Calculated properties

Within a collision-limit estimate on ωB97M-V//PBE0-D3(BJ) with Lindemann falloff, the gas-phase reaction NbF5 → NbF4 + F (remark: not checked against measurements) is found to have a log10 of an upper bound on the rate constant in s⁻¹ (300 °C, in 100 Pa of N2) of -28.5.
the Au-Cd compound Au₃Cd₅ [I4/mcm] (r2SCAN-relaxed structure) was studied in LAK, where its product ρλ of resistivity and mean free path (constant mean free path, along a) equals 23.5 ×10⁻¹⁶ Ω m², its product ρλ of resistivity and mean free path (constant mean free path, along c) equals 21.1 ×10⁻¹⁶ Ω m² and its product ρλ of resistivity and mean free path (constant mean free path, from the conductivity's mean over directions) equals 22.7 ×10⁻¹⁶ Ω m².